DFT (r2SCAN) gives triclinic IrO9P3 (space group P-1) a magnetization M of 0.00 μB per atom.